compound; space group; method; remark; result
La4Zn3Cu; Pmm2, orthorhombic; r2SCAN; -; density of states N(E) averaged over approximately E_F ± 0.2 eV 1.046 states/eV per atom
B2 YPd; -; PBEsol; doubtful: two programs disagree under PBEsol; "density of states N(E) averaged over approximately E_F ± 0.2 eV 0.598 states/eV per atom; average v_F 7.260 10⁵ m/s; energy per atom referenced to the Cmcm structure 33.80 meV per atom"